Formula, Space group, System, Functional, Remark, Hole mass (harmonic mean over directions) [m_e]
LiAgF2, R-3m, -, RPBE, doubtful, 1.329
NaBiZr2O6, P4mm, -, r2SCAN meta-GGA, doubtful, 1.841
Cd3Hg3S5Se, P3m1, -, mBJ, -, 0.428
cesium bismuthide, Fm-3m, on the lattice of Cs3Sb, r2SCAN meta-GGA, -, 0.738
Ga2B2N3As, P-6m2, -, r2SCAN meta-GGA, -, 0.214
Ti2N2ClBr, Pmm2, -, DFT-LDA, -, 0.253
Li2Sn2O5, Ccc2, +0.5% uniaxial strain along [010], PBE+D3(BJ), -, 3.296
Ge5SiN8, R-3m, -, DFT-LDA, -, 0.785